Task: estimate the ωB97M-V//ωB97X-D3(BJ) result for the gas-phase dissociation TiCl3(OMe)⁻ → TiCl3⁻ + OCH3 (remark: not checked against measurements; unsure, as CCSD(T) disagrees).
Answer: D(0 K) 4.07 eV